Calculated properties

nickel molybdate (No. 14) | r²SCAN+U | single-crystal elastic constant C44 39.8 GPa | single-crystal elastic constant C55 44.8 GPa | single-crystal elastic constant C66 49.0 GPa | single-crystal elastic constant C15 -2.9 GPa | single-crystal elastic constant C25 -6.8 GPa | single-crystal elastic constant C35 8.0 GPa
BrF6Np2 (No. 12) | r²SCAN+U | atomic volume 16.1 Å3/atom
Ba3CaB24 (P4/mmm) | r2SCAN meta-GGA | interband absorption onset energy 1.91 eV | solar absorptance of an opaque sample 71 % | light transmittance τ_v of a 10 nm layer 56 % | spectral width of the hyperbolic regime 0.00 eV | average interband dielectric loss factor ε″ over the 800–2500 nm band 0.04
ordered FrI0.5Br0.5 (No. 166) | r²SCAN+rVV10 | occupation n_5p per I atom 5.7 | I 5p-band center vs. VBM (occupied states) -0.18 eV | occupation n_4p per Br atom 5.8 | Br 4p-band center vs. VBM (occupied states) -0.74 eV
CuNi3Pd (No. 12) | r2SCAN meta-GGA | saturation magnetization 0.47 T | spin polarization at the Fermi level -69 %
AgCl6CrMg (No. 163) | r²SCAN+U | average Ag Bader charge 0.69 e | average Mg Bader charge 1.74 e | average Cr Bader charge 1.66 e | average Cl Bader charge -0.68 e
Ga2GeLi2S6 (No. 43) | r2SCAN meta-GGA | Li-site V_zz 0.139 ×10²¹ V/m² | EFG asymmetry parameter η at the Li site 0.75 | unsigned quadrupole coupling constant (QCC) of Li 0.134 MHz | highest nuclear quadrupole resonance frequency of lithium 0.073 MHz | Ga-site V_zz 3.35 ×10²¹ V/m² | EFG asymmetry parameter η at the Ga site 0.93
Ni4Cu2Zn3 (C2/m) | r2SCAN meta-GGA | heat of formation -0.10 eV atom⁻¹
F12NaRh3Tl2 (No. 166) | r2SCAN meta-GGA | band gap E_g neglecting spin-orbit coupling (r2SCAN) 1.51 eV
K5Tl(CO3)Se3 (P-1) | r²SCAN shifted to the HSE06 gap | n_∞ 2.02 | optical permittivity ε_opt 4.08 | RI at 589 nm 2.19 | Δn (long-wavelength limit) 0.122 | refractive-index anisotropy at 589 nm 0.166 | direct absorption onset at α = 1 μm⁻¹ 2.56 eV
Cu4S4Zr (No. 121) | r2SCAN meta-GGA | heat of formation -0.70 eV atom⁻¹
IrPt4U (No. 216) | r2SCAN meta-GGA | atomic volume 17.2 Å3/atom
HfPd (No. 63) | r2SCAN meta-GGA | 5d-projected local density of states at the Fermi level per eV per hafnium atom 0.75 | 4d-projected local density of states at the Fermi level per eV per palladium atom 0.11
F8Rb2V3 (No. 12) | r²SCAN+U | E_hull 73 meV/atom | volumetric mass density 3.54 g/cc
Ba2In2Zn3 (No. 12) | r2SCAN meta-GGA | spectral width of the hyperbolic regime 0.00 eV | average interband dielectric loss factor ε″ over the 800–2500 nm band 29
Bi2CsO5Rb3 (No. 8) | r²SCAN + SOC | valence-band spin splitting Δ_v 8 meV | valence-band spin-splitting coefficient α 0.06 eV Å | conduction-band spin splitting 120 meV
GeIr5Sc2 (No. 55) | r2SCAN meta-GGA | heat of formation -0.77 eV atom⁻¹
TiIrPtAl (I-4m2) | r2SCAN meta-GGA | unscreened intraband plasma energy 2.41 eV | minimum unscreened plasma energy over polarizations 1.62 eV | lowest plasmon energy 19.67 eV | solar absorptance of an opaque sample 46 % | light transmittance τ_v of a 10 nm layer 17 % | spectral width of the hyperbolic regime 0.00 eV
BaGe2PtRh (No. 119) | r2SCAN meta-GGA | occupation n_4s per Ge atom 1.6 | centre of gravity of the occupied Ge 4s states with respect to the Fermi energy -8.98 eV | occupation n_4p per Ge atom 3.1 | centre of gravity of the occupied Ge 4p states with respect to the Fermi energy -3.49 eV
Cu3Pd2Sr (No. 191) | r2SCAN meta-GGA | unsigned quadrupole coupling constant (QCC) of Pd 96.4 MHz | highest nuclear quadrupole resonance frequency of palladium 28.9 MHz | Cu-site V_zz 5.20 ×10²¹ V/m² | EFG asymmetry parameter η at the Cu site 0.34 | unsigned quadrupole coupling constant (QCC) of Cu 27.6 MHz | highest nuclear quadrupole resonance frequency of copper 14.1 MHz
Mg4NiBi2 (I4/mcm) | r2SCAN meta-GGA | density of states at the Fermi level with spin-orbit coupling 0.38 per eV per atom
spinel Sn3N4 (Fd-3m) | r2SCAN meta-GGA | ΔE(VB1–VB2) 0.00 eV
HfMgNa2Te4 (No. 10) | r²SCAN shifted to the HSE06 gap + SOC | n_∞ 3.03 | optical permittivity ε_opt 9.16 | RI at 589 nm 3.67 | Δn (long-wavelength limit) 0.688 | refractive-index anisotropy at 589 nm 0.940 | direct absorption onset at α = 1 μm⁻¹ 0.65 eV
YSc2Ru (P4/mmm) | r2SCAN meta-GGA | absorptive part of the interband relative permittivity at 0.5 eV 44 | absorptive part of the interband relative permittivity at 0.75 eV 43 | absorptive part of the interband relative permittivity at 1 eV 34 | absorptive part of the interband relative permittivity at 1.25 eV 30 | absorptive part of the interband relative permittivity at 1.5 eV 22 | absorptive part of the interband relative permittivity at 2 eV 16